Compound, Symmetry, Case, Theory, Remark, Result
B2CS, I-42d, -, r²SCAN, -, highest polar longitudinal frequency 1064 cm-1
potassium silicide, I41/acd, -, r²SCAN, -, highest phonon frequency 487 cm-1; mean phonon frequency 168 cm-1; Debye temperature of the mean phonon frequency 321 K; widest phonon gap 120 cm-1; zero point energy 31.2 meV/atom; isochoric specific heat at 298 K 0.689 J/(g K)
Al2NiSc, Cmcm, -, r²SCAN, -, phonon-limited resistivity at 300 K 17.0 μΩ cm
alpha-beryllium chloride, -, conduction-band electrons, HSE06 with spin–orbit coupling, -, Seebeck coefficient at 900 K (doping 1e+18 per cm³) -620 μV/K; Seebeck coefficient at 900 K (doping 1e+19 per cm³) -424 μV/K; Seebeck coefficient at 900 K (doping 1e+20 per cm³) -241 μV/K; Seebeck coefficient at 900 K (doping 1e+21 per cm³) -104 μV/K
CsGa3S5, P21/c, at 300 K, r2SCAN+rVV10, -, frequency below which heat is carried in 100 nm grains (50%) 32 cm-1; frequency below which heat is carried in 100 nm grains (90%) 149 cm-1
YLa5N6, C2/m, conduction-band electrons, HSE06 with spin–orbit coupling, -, highest power factor over relaxation time (300 K) 9.3 ×10¹⁰ W/(m K² s); highest power factor over relaxation time (600 K) 25 ×10¹⁰ W/(m K² s); highest power factor over relaxation time (900 K) 43 ×10¹⁰ W/(m K² s)
CsCl-type CsAu, Pm-3m, -, r2SCAN with spin–orbit coupling, -, undoped Seebeck coefficient (900 K) -79 μV/K
SnCrO4, C2/m, evaluated at temperature T = 300 K, r2SCAN+U, -, cubic forces at classical thermal displacements percent of harmonic 13; four phonon percent of heat carrying phonons scattering 3; tunnelling percent of conductivity 1
Cd2SrP2, P-3m1, mobile holes (h⁺), HSE06 with spin–orbit coupling, -, "highest power factor over relaxation time (with a coefficient of at least 100 microvolt per K, 300 K) 9.3 ×10¹⁰ W/(m K² s)"
HfNi2Si2, I4/mmm, -, PBEsol with spin–orbit coupling, -, highest phonon energy 64 meV
AuSe2O5, C2/c, at 300 K, r2SCAN+rVV10, -, frequency below which heat is carried (50%) 34 cm-1; frequency below which heat is carried (90%) 152 cm-1
NiNF, P-3m1, -, r2SCAN+rVV10, without LO-TO splitting, highest zone-center phonon 1474 cm⁻¹